Simulation summary

[r2SCAN+D3(BJ)] orthorhombic Cu₅Ag(010) surface (space group Amm2, No. 38), d_slab = 6.6 Å (remark: doubtful: it includes the strain energy of another functional's geometry): surface energy = 1.98 J/m²